DFT results

Within DFT-HSE06, Ba4ZnGa12Sn4P6 in I-43m is found to have a calculated minimum direct band gap of 1.09 eV.

Mg5WC4 in Pmmn was studied in r2SCANh, where its calculated minimum direct band gap equals 2.17 eV, its calculated energy gap including spin-orbit interaction equals 2.16 eV, its mass per unit volume equals 4.29 g/cc and its signed distance to the hull of all other phases (positive above) equals 107 meV atom⁻¹.

Within DFT-r2SCAN, the Zr6WRe2 (1 3 1) surface in Cmcm is found to have a specific surface energy of 2.0 J m-2.

Within an optimally tuned hybrid (PBE-based, with a spin-orbit correction), Cd4SeS3 in I-42m is found to have a calculated lowest direct band gap minus fundamental band gap from the optimally tuned hybrid of 0.00 eV.